Computed values

At the HISS level, Sn_Zn + H near the interface of amorphous Al₂O₃ on amorphous InGaZn₄O₇ (within non-crystalline InGaZn₄O₇, 6.8 Å from interface no. 1) (remark: one site in one model; a metastable level in HSE06; the same calculation in HSE06 missed its lab check) shows a +2/+1 CTL referenced to the VBM of amorphous InGaZn₄O₇ of 2.23 eV.

According to DFT-r2SCAN, the point defect F_C in 4H-silicon carbide (lattice site of multiplicity 2 and Wyckoff letter b, bonded to 4 Si, bond lengths averaging 1.88 Å) has a F–Si nearest-neighbour bond length for charge +2 of 1.87 Å, an off-center displacement of F (charge state +2) of 0.42 Å, a F–Si nearest-neighbour bond length for charge +1 of 1.76 Å, an off-center displacement of F (charge state +1) of 0.79 Å, a F–Si nearest-neighbour bond length for charge 0 of 1.68 Å and an off-center displacement of F (charge state 0) of 0.77 Å.

According to binary-encounter-Bethe (BEB) theory on Hartree-Fock orbitals with an ωB97M-V threshold, gaseous WF3Cl3 (name: trichlorotrifluorotungsten) (remark: not checked against measurements; Hartree-Fock's electronic state may differ from DFT's) has a maximum total EI cross section of 14.1 Å² and an electron energy at which the ionization cross section peaks of 90 eV.

According to r2SCAN+rVV10, a slab model of the orthorhombic Pca21 ZrO₂ (101) surface (free-standing, 8 cation layers) (in-plane lattice biaxially strained by +1.5%, c is the polar axis, negative face decorated with H⁺ and positive face with OH⁻, each at 1 per 38 Å²) (remark: not checked against measurements; sensitive to the arrangement of H; the k-mesh can miss a band edge) has an electron affinity from the bulk CBM at the positive polar surface of 3.09 eV and a depth of the bulk conduction band minimum below the vacuum level of the negative polar face of 1.64 eV.